{"formula": "4H-carborundum", "case": "sulfur substituting for carbon complexed with vanadium substituting for silicon, 4H polytype, charge 0, spin 3/2, on the quasi-cubic site of C and the quasi-cubic site of Si, about Cs symmetry, nucleus: Si with 4 C at 1.83 to 1.93 Å, 2.68 Å from the atom with the most spin", "xc": "r²SCAN on HSE06 geometries", "remark": "the isotropic part lacks core polarization", "Si-29 contact hyperfine constant [MHz]": -8.81, "axial spin-dipolar term b of the ²⁹Si A-tensor (A∥ = a_iso + 2b) [MHz]": -0.63}
{"formula": "diamond cubic elemental silicon", "case": "Pt_Si–S_Si, charge 0, spin 1, about C3v symmetry, nucleus: Si with 4 Si at 2.36 Å, 7.7 Å from the atom with the most spin, mean of 6 alike", "xc": "DD-PBE0 on HSE06 geometries", "remark": "the ground state is unsure; sensitive to the k-mesh; rough, as it's sensitive to the k-mesh; the isotropic part lacks core polarization", "Si-29 contact hyperfine constant [MHz]": -3.17, "axial spin-dipolar term b of the ²⁹Si A-tensor (A∥ = a_iso + 2b) [MHz]": -0.86}
{"formula": "β-trisilicon tetranitride", "case": "Rh_Si center, charge -1, spin 1, about C1 symmetry, nucleus: Si with 4 N at 1.66 to 1.75 Å, 3.07 Å from the atom with the most spin", "xc": "HSE06", "remark": "the isotropic part lacks core polarization", "Si-29 contact hyperfine constant [MHz]": -7.87, "axial spin-dipolar term b of the ²⁹Si A-tensor (A∥ = a_iso + 2b) [MHz]": -0.72}